Calculated properties

## WMo8 (I4/mmm, tetragonal)
EAM (force field) results
lowest zone-center optical phonon frequency (negative if imaginary): 120.2 cm⁻¹

## Zr2Nb2CN3 (Imm2, orthorhombic)
SevenNet-l3i5 (machine-learned potential) results
lowest zone-center optical phonon frequency (negative if imaginary): 110.6 cm⁻¹

## Ti2Nb2WRu3 (P4mm, tetragonal)
GGA-PBEsol results
lowest zone-center optical phonon frequency (negative if imaginary): 64.32 cm⁻¹

## NbRhCu2Ni2 (Imm2)
GGA-PBEsol results
lowest zone-center optical phonon frequency (negative if imaginary): 98.29 cm⁻¹